Computed values

## Fe2P-type BaI2
r2SCAN with spin–orbit coupling results
valence spin splitting: 0.00 meV
conduction spin splitting: 0.00 meV

## monoclinic CsTlHgBr4 [P21/m, monoclinic]
r2SCAN with spin–orbit coupling results
valence spin splitting: 0.00 meV
valence spin splitting coefficient α: 0.00 eV Å
conduction spin splitting: 0.00 meV
conduction spin splitting coefficient α: 0.00 eV Å

## monoclinic Zn2CoAsO6 [C2/c, monoclinic]
r2SCAN with spin–orbit coupling results
valence spin splitting: 0.00 meV
valence spin splitting coefficient α: 0.00 eV Å
conduction spin splitting: 0.00 meV
conduction spin splitting coefficient α: 0.00 eV Å

## N2S3O2 [C2/c]
r2SCAN with spin–orbit coupling results
valence spin splitting: 0.00 meV
valence spin splitting coefficient α: 0.00 eV Å
conduction spin splitting: 0.00 meV
conduction spin splitting coefficient α: 0.00 eV Å